At the HSE06 level, Rh on Hf's site in monoclinic HfO2 in P21/c (charge 0, spin 1/2, about C1 symmetry, nucleus: Hf with 7 O at 2.04 to 2.25 Å, 3.85 Å from the atom with the most spin) (remark: hardly checked against measurements for such a metal; the isotropic part lacks core polarization) shows a smallest-magnitude principal value of the ¹⁷⁷Hf hyperfine tensor of 3.92 MHz, a principal component of A(¹⁷⁷Hf) with the second-largest magnitude of 4.24 MHz and a ¹⁷⁷Hf principal hyperfine coupling constant (largest in magnitude) of 7.44 MHz.